DFT results

| crystal | system | functional | remark | energy of the transition state less that on the clean surface, both relative to the gas [eV] |
|---|---|---|---|---|
| dissociation of adsorbed Si2H6 into adsorbed SiH3SiH2 and adsorbed H on the Si-terminated (011) surface of IrSi (b < a < c setting) precovered with 7.6 Si per nm² | cell cross-section 1.57 nm^2 | r2SCAN+rVV10//rev-vdW-DF2 | the same calculation in rev-vdW-DF2 missed its lab check on clean surfaces' barriers; it binds differently on the clean surface | 0.06 |
| the reaction AlH3(N(CH3)3)* → AlH3* + N(CH3)3* on Ru(0001) precovered with 9.8 O per nm² | 1.02 nm² cell | optB88-vdW//rev-vdW-DF2 | the same calculation in rev-vdW-DF2 missed its lab check on clean surfaces' barriers; the barrier may be too high, as the path starts above the reactants' lowest state | 0.70 |
| Al(CH3)2Cl* dissociation to Al(CH3)2* + Cl* on the Al/Ni termination of NiAl(110), Cp-precovered at 3.7 nm⁻² | cell cross-section 1.64 nm^2 | r2SCAN+rVV10//rev-vdW-DF2 | the same calculation in rev-vdW-DF2 missed its lab check on clean surfaces' barriers; only an estimate, as no saddle converged; it binds differently on the clean surface; the clean surface's cell may differ in width | 1.79 |
| CoCl2* ⟶ CoCl* + Cl* on a 9.0 nm⁻² Cl-precovered, Si-terminated CoSi2(111) surface | cell cross-section 1.12 nm^2 | RPBE//rev-vdW-DF2 | the saddle has no imaginary mode on a rigid slab; the surface itself rearranges; the layer rearranges into a higher form than its reference, and a lower one may exist; may include a further rebuilding of the surface; the saddle is mainly another motion than the bond's breaking | 3.88 |
| reaction SiH3CH3* → SiH2CH3* + H* on Si-terminated tetragonal MoSi2(112) precovered with 3.6 (Cp) per nm² | cell cross-section 1.65 nm^2 | optB88-vdW//rev-vdW-DF2 | the same calculation in rev-vdW-DF2 missed its lab check on clean surfaces' barriers; the layer rearranges into a higher form than its reference, and a lower one may exist; the search may have missed a lower arrangement of the layer; the clean surface's cell may differ in width; it binds differently on the clean surface | 0.67 |
| fragmentation of surface-bound SiH3CH3 into CH3 and SiH3 adsorbates on Si-terminated TaSi2(10-12) after preadsorption of 6.5 × 10¹⁴ I atoms/cm² | cell cross-section 1.53 nm^2 | RPBE//rev-vdW-DF2 | the barrier may be far too high, as the path may not begin at the reactant's lowest pose; the surface itself rearranges; the search may have missed a lower arrangement of the layer; only an estimate, as no saddle converged; the clean surface's value is doubtful | 1.96 |
| the reaction N2O* → NO* + N* on Mo(110) precovered with 2.7 CH2CHCH2 per nm² | 1.12 nm² cell | optB88-vdW//rev-vdW-DF2 | the same calculation in rev-vdW-DF2 missed its lab check on clean surfaces' barriers; the clean surface's value is doubtful | -0.28 |
| reaction RhCl(CO)2* + Si* → Rh(CO)2* + SiCl* on Rh(211) precovered with 3.7 Si per nm² | cell cross-section 1.07 nm^2 | r2SCAN+rVV10//rev-vdW-DF2 | the same calculation in rev-vdW-DF2 missed its lab check on clean surfaces' barriers; the slab's lower magnetic state isn't used; the clean surface's value is doubtful | -0.33 |